First-principles data

PBE+D3(BJ) run on SnSeTe (#164) finished: formation energy = -0.15 eV/atom
PBE0 run on rhombohedral BaTiO3 (R3m), -1.5% uniaxial strain along [0001] finished: calculated band gap = 4.42 eV; vs lab value: unstrained BaTiO3 (phase not stated): band gap 3.41 eV (polycrystal, thermal gap extrapolated to 0 K from high-temperature redox enthalpies, high-temperature equilibrium conductivity)
DFT (r2SCAN) run on Mn3O2F4 (#31) finished: largest spin moment on one atom = 4.284 μB
DFT (LDA) run on Mn4SeTe3 (Pmm2), +5.4% shear strain between [100] and [001] finished: largest spin moment on one atom = 3.379 μB
r2SCAN+rVV10 run on ZnSn3O4 (#99), at p = 4.5 GPa finished: mean electron effective mass = 0.45 m_e
DFT-PBEsol run on Hg2SeTe (#156), +2.4% axial strain in the [11-20] direction finished: mean transverse strain = -0.916 %
DFT-PBE run on KNaSn7 (P3m1) finished: density = 5.294 g/cm³, mean distance to the nearest neighbour = 3.193 Å, lattice constant a = 7.058 Å, lattice constant c = 6.494 Å, mean distance from the Sn site to its first shell of neighbours = 3.354 Å
HSE06@PBE run on W2MoO9 (P-3m1), +1.2% biaxial strain in the (11-20) plane finished: calculated smallest direct gap = 2.161 eV